Computed values

optB88-vdW predicts that tetragonal La2Ni4CuSi3 (P-4m2) (-1.5% (110) biaxial strain) has a density of electronic states g(E) within roughly 0.2 eV on either side of the Fermi level of 0.674 states/eV per atom.
SOGGA11 predicts that rhombohedral PtCoO2 (R-3m) has a density of electronic states g(E) within roughly 0.2 eV on either side of the Fermi level of 0.175 states/eV per atom and a ⟨vF⟩ of 6.310 10⁵ m/s.